{"compound": "hexagonal Ca(SH)Br", "space_group": "P63mc, no. 186", "method": "r2SCAN+rVV10 shifted to the HSE06 gap", "static refractive index n(0)": 1.80, "high-frequency dielectric constant": 3.24, "index of refraction at 589 nm": 1.84, "Δn(λ → ∞)": 0.017, "double refraction for 589 nm light": 0.022, "V-number": 31}
{"compound": "triclinic K4UO5", "space_group": "P-1, no. 2", "method": "r2SCAN", "ratio of bulk to shear moduli (K/G)": 1.83, "speed of sound (longitudinal) [km s⁻¹]": 4.14, "S-wave velocity VS [km s⁻¹]": 2.33, "average sound velocity [km s⁻¹]": 2.59, "TD [K]": 295, "lower limit of lattice thermal conductivity [W m⁻¹ K⁻¹]": 0.71}
{"compound": "triclinic Ti3TaO8", "space_group": "P1, no. 1", "method": "r2SCAN+U", "E above hull [meV per atom]": 11, "density [g/cc]": 5.82, "DFT+SOC formation energy [eV/atom]": -3.258}
{"compound": "tetragonal Sr2Pt4GeSi3", "space_group": "P-4m2, no. 115", "method": "r2SCAN", "elastic tensor component C11 [GPa]": 191, "elastic tensor component C12 [GPa]": 66.7, "elastic tensor component C13 [GPa]": 108, "elastic tensor component C33 [GPa]": 176, "elastic tensor component C44 [GPa]": 60.7, "elastic tensor component C66 [GPa]": 18.7}
{"compound": "Ti2AgZn", "space_group": "P4mm", "method": "r2SCAN", "ε1 at 633 nm": -5.5, "optical dielectric constant (imaginary part, 633 nm)": 27}
{"compound": "NaTlF4", "space_group": "P3121", "method": "r2SCAN", "E above hull [meV per atom]": 0.0, "atomization energy per atom [eV/atom]": 3.49, "density [g/cc]": 6.34, "DFT+SOC formation energy [eV/atom]": -2.351}
{"compound": "monoclinic Sm2Mo2C3", "space_group": "C2/m, no. 12", "method": "r2SCAN", "average imaginary part of the interband relative permittivity (800–2500 nm)": 26}
{"compound": "monoclinic CaNbF7", "space_group": "P21/m, no. 11", "method": "r2SCAN", "E above hull [meV per atom]": 0.0, "atomization energy per atom [eV/atom]": 5.31, "density [g/cc]": 4.07}
{"compound": "tetragonal Sc5SnS4", "space_group": "I4/m, no. 87", "method": "r2SCAN", "interband contribution to ε2 at 3 eV": 7.6, "interband contribution to ε2 at 5 eV": 5.2}
{"compound": "triclinic MgFe3(PO4)3", "space_group": "P1, no. 1", "method": "r2SCAN+U", "VB1–VB2 splitting in the spin channel of the VBM [eV]": 0.33}
{"compound": "Rb2TlVSe4", "space_group": "I-42m", "method": "r2SCAN+rVV10", "me* in the ab plane [mₑ]": 1.7, "me* along c [mₑ]": 1.2}
{"compound": "orthorhombic MgFeAl4", "space_group": "Pmma, no. 51", "method": "r2SCAN", "enthalpy of formation [eV/atom]": -0.1}
{"compound": "triclinic CaEuP2O7", "space_group": "P-1, no. 2", "method": "r2SCAN", "magnetization M [μB per atom]": 0.6}
{"compound": "CaCu3Mn3RuO12", "space_group": "R-3", "method": "r2SCAN+U", "elastic tensor component C15 [GPa]": 3.3}
{"compound": "orthorhombic TiNb4Mo3", "space_group": "Pmmm, no. 47", "method": "r2SCAN", "resistivity–mean free path product along the worst axis [×10⁻¹⁶ Ω m²]": 11.7}
{"compound": "orthorhombic AgPdGaO4", "space_group": "Imma, no. 74", "method": "r2SCAN", "effective hole mass parallel to b [mₑ]": 1.9, "a-axis hole mass mh,a [mₑ]": 2.8, "mh* (∥ c) [mₑ]": 3.3}
{"compound": "rhombohedral YMg3Ni8", "space_group": "R3m, no. 160", "method": "r2SCAN", "remark": "metallic, and in good metals electrons carry most of the heat", "ratio of bulk to shear moduli (K/G)": 2.16, "speed of sound (longitudinal) [km s⁻¹]": 5.79, "S-wave velocity VS [km s⁻¹]": 3.10, "average sound velocity [km s⁻¹]": 3.46, "TD [K]": 433, "lower limit of lattice thermal conductivity [W m⁻¹ K⁻¹]": 1.2}
{"compound": "orthorhombic Cu6Zn5Al", "space_group": "Cmmm, no. 65", "method": "r2SCAN", "enthalpy of formation [eV/atom]": -0.1}
{"compound": "monoclinic CsBr2F7", "space_group": "P21/c, no. 14", "method": "r2SCAN", "E above hull [meV per atom]": 0.0, "atomization energy per atom [eV/atom]": 2.38, "density [g/cc]": 3.76}
{"compound": "hexagonal Y3Mg2Pd3", "space_group": "P63/mcm, no. 193", "method": "r2SCAN", "remark": "metallic, and in good metals electrons carry most of the heat", "ratio of bulk to shear moduli (K/G)": 2.70, "speed of sound (longitudinal) [km s⁻¹]": 4.00, "S-wave velocity VS [km s⁻¹]": 1.99, "average sound velocity [km s⁻¹]": 2.23, "TD [K]": 238, "lower limit of lattice thermal conductivity [W m⁻¹ K⁻¹]": 0.57}
{"compound": "Pt2RhO6", "space_group": "C2/m", "method": "HSE06", "highest Rh on-site moment magnitude within atom-centered spheres [μ_B]": 0.55}
{"compound": "trigonal Sr3ScNb2O9", "space_group": "P-3m1, no. 164", "method": "r2SCAN", "hyperbolic bandwidth [eV]": 0.03, "average imaginary part of the interband relative permittivity (800–2500 nm)": 0.26}
{"compound": "tetragonal Hf2NbAu", "space_group": "P4/mmm, no. 123", "method": "r2SCAN", "interband contribution to ε2 at 0.5 eV": 57, "interband contribution to ε2 at 0.75 eV": 42, "interband contribution to ε2 at 1 eV": 42, "interband contribution to ε2 at 1.25 eV": 26, "interband contribution to ε2 at 1.5 eV": 18, "interband contribution to ε2 at 2 eV": 18}
{"compound": "Li3Ce2US6", "space_group": "C2/m", "method": "r2SCAN", "magnetization M [μB per atom]": 0.0}